Calculated properties

When Cu2MgSe2SiTe2 (Fmm2, #42) is calculated with HSE06, the calculated Eg is 1.51 eV. We ran TASK on Cu2S2SiTe (Imm2, #44) and found that its calculated Eg is 1.19 eV. We ran M11 on Ga6SSe5 (P3m1, #156) (+1.6% [1-100] uniaxial strain) and found that its calculated Eg is 5.95 eV. We ran GAM on TaNbAs4 (Cm) (-3% uniaxial strain along [001]) and found that its calculated Eg is 0.00 eV. We ran HISS on AcLuSe3 (Cmcm, #63) and found that its calculated Eg is 1.67 eV. We ran HSE06 on LiScPb2O6 (R3) (+1.6% uniaxial strain along [11-20], other dimensions held) and found that its calculated Eg is 2.19 eV. We ran HSE06 on ZrNbC2 (R-3m) and found that its calculated Eg is 0.00 eV. We ran r2SCAN on Ag3NbS2SeTe (Cm, #8) (+1% equibiaxial strain in (001)) and found that its calculated Eg is 1.47 eV. When Sn3Ge4C (P3m1) (at 1.5 GPa) is calculated with HISS, the calculated Eg is 0.00 eV. When CuK4O2RbTe (P4/mmm, #123) is calculated with PBEsol+D3(BJ), the calculated Eg is 1.10 eV. We ran HISS on BaFScSi (P4/nmm, #129) and found that its calculated Eg is 1.52 eV. When ordered Hf0.25Ti0.75O2 (P2/m, #10) is calculated with DD-PBE0, the calculated Eg is 3.45 eV.